Computed values

r²SCAN run on CsFeMo2O8 (P-3), neutral V_O defect (4-fold site), cell size N_atoms = 36 (remark: not the ground state) finished: average outward breathing displacement of the defect's nearest neighbours = 0.202 Å, maximum atomic displacement in the host lattice = 0.253 Å
r²SCAN run on Pd6NiCu (C2/m), neutral Pd_Cu defect, cell size N_atoms = 32 finished: average outward breathing displacement of the defect's nearest neighbours = 0.029 Å, maximum atomic displacement in the host lattice = 0.035 Å